## ordered Hg0.375Zn0.625Te [Cm], neutral zinc-site vacancy (site 1 of 4), 32-atom host supercell
HSE results
computed largest eigenvalue gap in the neighborhood of the Fermi level: 1.117 eV
computed energy gap between occupied and unoccupied states: 0.000 eV

## BaCa2Ti2H14 [I4/mmm], neutral titanium-site vacancy, 38-site supercell, all Δμ = 0 relative to the elemental phases
PET-OMat-S (machine-learned potential) results
energy of formation: 4.8 eV

## Ca3Pd2Ag7 [R-3m]
N12 results
remark: doubtful: it includes the strain energy of another functional's geometry
formation energy per atom: -0.2 eV/atom

## Y2PdAg [P4/mmm]
HISS results
D(E) averaged from about 0.2 eV below to about 0.2 eV above EF: 0.613 states/eV per atom
average band velocity magnitude at EF: 6.221 10⁵ m/s

## NaBeAs [P6_3/mmc], zinc-on-sodium substitution, 1/8 substitution
GGA-PBEsol results
substitution energy E_sub: 2.0 eV

## Ga4AlP3Sb2 [Cm], (0 1 0) facet, 6.1 Å thin film
optPBE-vdW results
electron affinity χ: 4.9 eV

## AgIn4 [I4/m], (001) surface, 7.3 Å film
r2SCAN+SOC results
remark: doubtful: the cell's symmetry or starting geometry may have kept it from a lower structure
workfunction: 4.2 eV

## Ag3SF2 [Immm], (010) surface, 9.8 Å film
r²SCAN results
D(E) averaged from about 0.2 eV below to about 0.2 eV above EF: 0.270 states/eV per atom

## ScCo4Al8 [Immm]
SOGGA results
D(E) averaged from about 0.4 eV below to about 0.4 eV above EF: 0.713 states/eV per atom

## La5Ru2 [P-1], gold-on-ruthenium substitution, 1/8 substitution
BEEF-vdW results
remark: doubtful: it includes the strain energy of another functional's geometry
substitution energy E_sub: -0.7 eV

## ordered MgAs0.75P1.25 [P1]
r²SCAN results
As–neighbour distance averaged over the 2 closest atoms: 2.311 Å

## AuSn5P4 [I4/mmm], (0 0 1) facet, 13.8 Å thin film
HSE results
workfunction: 4.1 eV

## Ba2Pt6SnGe [C2/m]
SOGGA results
D(E) averaged from about 0.4 eV below to about 0.4 eV above EF: 0.346 states/eV per atom

## V5W4Ru [P4/mmm], (1 1 0) facet, 8.6 Å thin film
HSE results
remark: doubtful: it includes the strain energy of another functional's geometry
surface energy per unit area: 3.3 J m-2

## ZrCoSi [Pnma]
HSE results
remark: doubtful: it includes the strain energy of another functional's geometry
formation energy per atom: -0.7 eV/atom

## Pb3SnSe3Te [Amm2], neutral tellurium-site vacancy, 32-atom host supercell
r²SCAN results
mean outward displacement of first-shell atoms from the defect site: -0.142 Å
max. displacement of host atoms: 0.308 Å

## ScPtSn [P6_3mc]
GGA-PBEsol results
D(E) averaged from about 0.2 eV below to about 0.2 eV above EF: 0.717 states/eV per atom

## Ga2GeTe [I-42d], (1 1 0) facet, 12.6 Å thin film
WC results
electron affinity χ: 3.9 eV

## Mg4IrPtIn2 [P-6m2]
PET-OMAD-S (machine-learned potential) results
lowest optical-branch frequency at the BZ center (negative for an imaginary mode): 54.85 1/cm

## Sc3Ru3Ge2Si [P-62m], neutral silicon antisite on the ruthenium site, 27-atom host supercell
r²SCAN results
D(E) averaged from about 0.4 eV below to about 0.4 eV above EF: 0.355 states/eV per atom

## W2V2S7Se [P3m1]
r2SCAN+D3(BJ) results
D(E) averaged from about 0.4 eV below to about 0.4 eV above EF: 0.153 states/eV per atom
spin polarization P close to the Fermi level: -38.38 %
largest single-site spin moment (m_max): 1.054 μB

## Ti4CuAl3 [R3m], (11-20) facet, 4.3 Å thin film
HSE03 results
remark: doubtful: the k-mesh, or the interpolation on it, may be too coarse
D(E) averaged from about 0.2 eV below to about 0.2 eV above EF: 0.726 states/eV per atom

## CdHg5Te6 [P31m]
vdW-DF-cx results
remark: doubtful: it includes the strain energy of another functional's geometry
formation energy per atom: -0.1 eV/atom

## MnFe2Ga [Fm-3m], (110) surface, 4.0 Å film
GGA-PBEsol results
remark: not the ground state; doubtful: the run may have ended in a false, metastable or unconverged electronic or spin state
net spin moment: 0.8 μB/atom